With GGA-PBE, we obtain for a 2D sheet of GeS (germanium monosulfide) (-1.5% biaxial strain in its plane) a CBM depth below vacuum of 3.38 eV.
Calculations on beta-MoGe2 (I4/mmm) (-0.5% biaxial strain in the (001) plane) with PET-MAD-S 1.6 (machine-learned potential) (remark: without LO-TO splitting) yield a top zone-centre optical mode of 252 cm^-1.
With PBE+U, we obtain for La2PbZrO6 (R-3) a C13 of 37.99 GPa, a C33 of 116.5 GPa, a C44 of 37.02 GPa, a Poisson's ratio νH in the Hill approximation of 0.288, a polycrystalline longitudinal elastic wave velocity vl of 4.671 km/s and a S-wave velocity of the polycrystalline material of 2.548 km/s.
Calculations on BiCu6In (Pmm2) (-1.5% biaxial strain in the (001) plane) with GGA-PBE yield a D(E) averaged from about 0.2 eV below to about 0.2 eV above EF of 0.301 states/eV per atom, a strain energy Es of 2.460 meV/atom and an average in-plane stress (tensile positive) of -1.442 GPa.